transition-state theory on rev-vdW-DF2//r²SCAN+rVV10 (no better than guessing on published processes) run on bare W(110) versus amorphous Si3N4 with 4.3 NH2 and 4.3 NH per nm², initial uptake of MoCl5 after the inhibitor trimethoxy(phenyl)silane (100 Pa; a full layer wherever it stays), precursor at 10 Pa (remark: this method missed its lab check on sticking probabilities; first steps on ideal surfaces, not a film's selectivity; one patch of a glass that a learned potential made; the slab has a lower form; this approach missed its lab check on selectivity; uptake on Si3N4 may be too high; uptake on W(110) may be too high) finished: log10[uptake rate on W(110) / uptake rate on Si3N4] at 250 °C = 0.0, log10[uptake rate on W(110) / uptake rate on Si3N4] at 400 °C = 0.5